First-principles data

formula	space group	functional	result
trigonal Nb3SCl7	P3m1, No. 156	r²SCAN+rVV10	n(Nb 4d) per atom summed over filled states 3.9; n(S 3p) per atom summed over filled states 4.3; S 3p-band center vs. VBM (occupied states) -3.01 eV; n(Cl 3p) per atom summed over filled states 5.3; Cl 3p-band center vs. VBM (occupied states) -4.14 eV
K2TaVO6	P4mm	r²SCAN + SOC	r²SCAN energy gap with spin-orbit interaction 1.03 eV
Mn3CoAs4	P2/m	r2SCAN meta-GGA	average Bader volume of Mn 11.4 Å^3; average Bader volume of Co 11.6 Å^3; average Bader volume of As 21.6 Å^3
monoclinic CsNpPuO6	C2/m, No. 12	r²SCAN+U	heat of formation -2.8 eV/atom